{"compound": "strontium monofluorophosphate (SrPO3F)", "space_group": "P2_1/c", "method": "HSE06", "magnetic moment [μB/atom]": 0.00}
{"compound": "Sr2Ga2O5", "space_group": "Ima2", "method": "r²SCAN+rVV10", "magnetic moment [μB/atom]": 0.00}
{"compound": "Sr24MgIr7O48", "space_group": "P-1", "method": "HSE06", "remark": "the magnetic order is undecided", "magnetic moment [μB/atom]": 0.09}
{"compound": "Na2Mo3Te3O16", "space_group": "C2", "method": "HSE06+D3", "magnetic moment [μB/atom]": 0.00}
{"compound": "TiIrBe2", "space_group": "Fm-3m", "method": "r2SCAN", "magnetic moment [μB/atom]": 0.00}
{"compound": "Ce3YAu8In4", "space_group": "R-3m", "method": "r2SCAN", "remark": "the magnetic order is undecided", "magnetic moment [μB/atom]": 0.00}
{"compound": "Sr5W3O14", "space_group": "Cc", "method": "HSE06", "magnetic moment [μB/atom]": 0.00}
{"compound": "La2Au12Ga7", "space_group": "P-6", "method": "r2SCAN", "magnetic moment [μB/atom]": 0.00}
{"compound": "Zr3Tc2In", "space_group": "P4/mmm", "method": "r²SCAN+rVV10", "magnetic moment [μB/atom]": 0.00}
{"compound": "Ce3Au2Sb3", "space_group": "P6_3/mmc", "method": "r2SCAN", "magnetic moment [μB/atom]": 0.13}
{"compound": "Cs2SnSe3", "space_group": "C2/m", "method": "HSE06+D3", "magnetic moment [μB/atom]": 0.00}
{"compound": "ordered Ba0.875Ca0.125WN3", "space_group": "P1", "method": "HSE06", "magnetic moment [μB/atom]": 0.00}
{"compound": "Ag2AuBr6", "space_group": "P-1", "method": "r²SCAN+rVV10", "magnetic moment [μB/atom]": 0.00}
{"compound": "AgRu(SO4)2", "space_group": "C2/m", "method": "r2SCAN", "magnetic moment [μB/atom]": 0.00}
{"compound": "Ca3Tl5", "space_group": "Cmcm", "method": "r²SCAN+rVV10", "magnetic moment [μB/atom]": 0.00}
{"compound": "orthorhombic perovskite barium titanium oxide", "method": "r²SCAN+rVV10", "magnetic moment [μB/atom]": 0.00}
{"compound": "orthorhombic silicon diarsenide", "space_group": "Pbam", "method": "vdW-DF-cx", "magnetic moment [μB/atom]": 0.00}
{"compound": "Pd3Sn4", "space_group": "C2/m", "method": "r2SCAN", "magnetic moment [μB/atom]": 0.00}
{"compound": "CdSn7Nb8O28", "space_group": "C2", "method": "r²SCANh", "magnetic moment [μB/atom]": 0.00}
{"compound": "antimony oxysulfide (Sb2OS2)", "space_group": "P4/nmm", "method": "r²SCAN+rVV10", "magnetic moment [μB/atom]": 0.00}
{"compound": "Pb2MnReO6", "space_group": "C2/m", "method": "r2SCAN", "magnetic moment [μB/atom]": 0.40}
{"compound": "BaSrZnWO6", "space_group": "I-4", "method": "r2SCAN", "magnetic moment [μB/atom]": 0.00}
{"compound": "carbon dioxide (CO2)", "space_group": "Pa-3", "method": "rev-vdW-DF2", "magnetic moment [μB/atom]": 0.00}
{"compound": "TiTa63N64", "space_group": "Fm-3m", "method": "r2SCAN", "magnetic moment [μB/atom]": 0.00}